Computed values

Formula & Space group & Case & Theory & Result \\
\hline
cubic Li4CoF7 & F-43m, No. 216 & -0.75% equibiaxial strain in (001) & DFT (PBE) & volume 12.2 Å^3/atom \\
tetragonal Y2TaNbO8 & P-4m2, No. 115 & - & HSE06@PBE & calculated minimum vertical band gap 4.321 eV \\